| crystal | space group | functional | energy of formation [eV per atom] |
|---|---|---|---|
| HI8 | P-1 | r²SCAN+rVV10 | 0.1 |
| Ba2HgCrO6 | #2 | r²SCAN | -2.2 |